Calculated properties

| compound | system | theory | remark | supercell magnetic moment per dopant atom [μ_B] | local magnetic moment of Zn [μ_B] | spin magnetic moment on the atoms coordinating Zn [μ_B] |
|---|---|---|---|---|---|---|
| zinc-doped 3C-SiC (F-43m) with [Zn_Si] = 7.6×10²⁰ cm⁻³ (1.56% of that sublattice) | periodic array of neutral dopants, at the undoped r2SCAN lattice, no spin-orbit coupling | r²SCAN | not checked against measurements | 2 | 0.17 | 0.64 |